GW (G0W0 from PBE) run on ordered AlP0.5As0.5 (space group R3m), biaxial ε∥ = -1.2%, (11-20) plane finished: calculated band gap Eg = 1.93 eV
DFT-PBE run on Hf3ZrO8 (space group Amm2), -1% uniaxial strain along [001] finished: cell length a = 3.601 Å, lattice parameter b = 7.200 Å, unit-cell parameter c = 10.38 Å, volumetric mass density = 9.314 g cm⁻³, mean nearest-neighbour (NN) spacing = 2.070 Å, minimum distance from O to its nearest neighbors = 2.066 Å
DFT-PBE run on Co4 Sc1 Si1 (space group P-6m2) finished: N(E) within ~0.2 eV of EF = 1.167 states/eV per atom, spin polarization ratio near the Fermi energy = -60.31 %, maximum local spin moment = 1.407 Bohr magnetons
DFT (LDA) run on ordered WSe0.25Te1.75 (space group Pm) finished: N(E) within ~0.4 eV of EF = 0.279 states/eV per atom